Crystal  Space group  System  Functional  Remark  ¹⁴N quadrupole coupling constant e²qQ/h [MHz]  net spin within the atom's Voronoi cell [electrons]
h-boron nitride  -  pair made of C at the B position and a missing B atom (C(B)–v(B)), at the measured lattice, charge 0, spin 1, about Cs symmetry, nucleus: N with 1 C at 1.30 Å and 1 B at 1.45 Å, 2.77 Å from the atom with the most spin  r2SCAN on HSE06 geometries  not fully relaxed  -2.25  0.243
wurtzite AlN  P63mc  S on N's site next to a vacancy of Al, charge 0, spin 1, about Cs symmetry, nucleus: N with 4 Al at 1.89 to 1.90 Å, 2.9 Å from the atom with the most spin, mean of 2 alike, the higher in isotropic coupling's size of 2 such  r2SCAN on HSE06 geometries  -  0.13  0.042